First-principles data

* hexagonal lanthanum scandium iron oxide (La2ScFeO6) in P-6m2: SOGGA volume 17.7 Å3/atom
* monoclinic Cu2SiS3 in Cc, +1.8% shear strain between [100] and [010]: PET-OMat-S (machine-learned potential) strain energy 0.688 meV/atom, shear stress σ_s 0.689 GPa
* tetragonal zirconium gallium silicide (Zr4GaSi) in I422: r2SCAN density of electronic states g(E) within roughly 0.2 eV on either side of the Fermi level 0.703 states/eV per atom
* rhombohedral SnSi6C3Ge4 in R3m: PBEsol formation energy per atom 0.34 eV/atom
* cubic tin telluride (SnTe2) in Pa-3, +3% biaxial strain in the (111) plane: AM05 (remark: doubtful) density of electronic states g(E) within roughly 0.4 eV on either side of the Fermi level 0.519 states/eV per atom
* monoclinic Mn-Os-Ga compound Mn4OsGa in C2/m: PBEsol+DMFT largest paramagnetic-state d-shell local moment at long times 1.995 μ_B, highest instantaneous on-site magnetic moment of the d electrons 2.707 μ_B
* Sn4Se3Te5, 2D form: PBEsol computed band gap 0.00 eV
* cubic beryllium zinc selenide (BeZn3Se4) in P-43m, +1.5% uniaxial strain along [001]: r2SCAN computed direct gap E_g,dir 2.427 eV